When AlGaHfMoO8 [Cm] (+1.2% biaxial strain in the (010) plane) is calculated with PET-MAD-S 1.6 (machine-learned potential), the V/N is 12.5 Å^3/atom.